Computed values

Formula; Symmetry; Theory; Result
ordered Ta0.5Nb0.5Te4; P422; r²SCAN; max. Γ phonon freq. (computed cell) 215.1 cm⁻¹
AgHgSCl; Pmma; PBEsol; max. Γ phonon freq. (computed cell) 344.0 cm⁻¹
Tl2VCl3F3; Fmm2; PET-OMat-S (machine-learned potential); max. Γ phonon freq. (computed cell) 673.7 cm⁻¹
Ag3AuSn4Sb4; P-43m; HISS; "max. Γ phonon freq. (computed cell) 123.6 cm⁻¹; energy relative to the composition-weighted average of AgSnSb and AuSnSb in their F-43m forms -4.62 meV/atom"
Hf2TaTiV4Ge4; Amm2; MACE-MPA-0 (machine-learned potential); "max. Γ phonon freq. (computed cell) 289.0 cm⁻¹; energy relative to the composition-weighted average of HfTiV2Ge2 and HfTaV2Ge2 in their Cmcm forms -2.307 meV/atom"
TaRuCuPt3; R3m; MACE-MPA-0 (machine-learned potential); max. Γ phonon freq. (computed cell) 327.3 cm⁻¹
ordered Cs0.75K0.25VN2; P-4m2; MACE-MPA-0 (machine-learned potential); "max. Γ phonon freq. (computed cell) 941.3 cm⁻¹; energy relative to the composition-weighted average of CsVN2 and KVN2 in their Fd-3m forms 2.593 meV/atom"
Au2HgSiSTe3; Cm; PET-OMat-S (machine-learned potential); max. Γ phonon freq. (computed cell) 470.2 cm⁻¹